First-principles data

amorphous GaZnO_x (Ga/Zn = 5/1), O atom (bonded to 3 Ga; 3.41 Å from the defect) at an O vacancy (charge 0; the missing O was bonded to 3 Ga; nearest metals Ga at 1.5 Å, Ga at 1.7 Å, Ga at 2.4 Å, Ga at 3.1 Å and Ga at 3.4 Å); r²SCAN (remark: not checked against measurements; a learned potential made the glass; with the core hole its sign may differ); initial-state O 1s core-level binding energy shift relative to the O average in the defect-free film: 0.09 eV; ΔE$_{B}$(O 1s, initial state) with respect to the same site in the defect-free cell: -0.08 eV